Q: What does BEEF-vdW give for tetragonal HfNbRh6 (space group P4/mmm)?
A: The DOS within ~0.2 eV of E_F is 0.716 states/eV per atom.